Compound & Case & Theory & Remark & Transition-state level, with the zero of energy at the separated reactants [eV] & Activation barrier from the adsorbed state [eV] & ΔE$_{TS}$, inhibited minus uninhibited surface, each at its best site [eV] \\
\hline
amorphous SiO$_{2}$ with 4.1 OH per 100 Å² of surface & reaction O-H* + Ru(dmpd)2 → O-Ru(dmpd)* + Hdmpd (Ru(dmpd)2 = bis(2,4-dimethylpentadienyl)ruthenium) at a full inhibitor layer of acetic acid (bound by AcOH + OH* → C2H3O2* + H2O; 3.4 per nm²), 1.45 nm² periodic slab model & rev-vdW-DF2//r2SCAN+rVV10 & not checked against measurements; from a constrained structure, not a true saddle; one patch of a glass that a learned potential made; the slab has a lower form & 0.84 & 1.51 & 0.66 \\